Zr4W3N7 in C2/m
functional: DFT-LDA
density of states within about 0.4 eV of the Fermi energy: 0.269 states/eV per atom

BaSrTi2O6 in No. 38, (001) plane strained biaxially by +2%
functional: PET-OMAD-S+D3(BJ) (machine-learned potential)
atomic volume: 12 Å³ per atom